Calculated properties

| Formula | Case | Functional | Remark | Result |
|---|---|---|---|---|
| a-InGaZnO₄ (cooling rate 270 K/ps) | O atom (bonded to 2 In and 1 Zn at 1.92 to 2.20 Å), no defects, quench #1 | r²SCAN with semicore states | such values missed their lab check; a learned potential made the glass | ¹⁷O NMR quadrupolar coupling parameter C_Q 3.86 MHz |
| amorphous SiO2 with 4.1 OH per nm² | reaction O-H* + Ru(tmm)(CO)3 → O-Ru(CO)3(tmm·H)* (Ru(tmm)(CO)3 = tricarbonyl(trimethylenemethane)ruthenium) at a full inhibitor layer of butylphosphonic acid (bound by BuPO3H2 + OH* → PC4H10O3* + H2O; 3.4 per nm²), 1.45 nm² cell | rev-vdW-DF2//r²SCAN+rVV10 | not checked against measurements; a structure isn't fully relaxed; from a constrained structure, not a true saddle; one patch of a glass that a learned potential made; the slab has a lower form | transition-state energy relative to the separated reactants 3.20 eV; activation barrier from the adsorbed state 3.85 eV; ΔE_TS = E_TS(with inhibitor) − E_TS(without inhibitor), best site on each surface 2.96 eV |
| a 3-atom Bi cluster on Ru(0001), with a quarter layer of O in hcp hollows (2×2) | lowest flat-lying form | r²SCAN+rVV10 | the slab's magnetism may be an artefact | shortest Bi-Bi internuclear distance in the cluster 3.31 Å; d_min(Ru_surf) 2.69 Å; Q_Bader of the cluster 0.99 e; net Hirshfeld spin moment of the cluster 0.0 μ_B; adhesion energy relative to the free cluster frozen in its supported geometry (positive = bound) 7.73 eV |
| Rh(CH₃C(O)CHC(CH₂)O)(C₂H₄)₂* → Rh(C₂H₄)₂* + CH₃C(O)CHC(CH₂)O* on Rh(211) | - | r²SCAN+rVV10//rev-vdW-DF2 | the same calculation in rev-vdW-DF2 missed its lab check; the slab's lower magnetic state isn't used | E_TS − E_IS, with the adsorbed reactant as initial state 0.89 eV |